[DFT (r2SCAN)] monoclinic Ba2 Cs2 Np1 O6 (space group C2/m): electron effective mass along [100] = 16 mₑ, me* (⊥ ab) = 29 mₑ, effective electron mass in the b direction = 36 mₑ